Calculated properties

| crystal | system | method | mass-weighted displacement ΔQ between the charge states (+1/0) [amu^½ Å] | largest displacement of an atom between the charge states (+1/0) [Å] |
|---|---|---|---|---|
| wurtzite AlN | N-site vacancy paired with a substitutional Zn impurity at the Al site, total magnetic moment 1 μB for q = +1 and 0 μB for q = 0 | r2SCAN meta-GGA | 2.94 | 0.30 |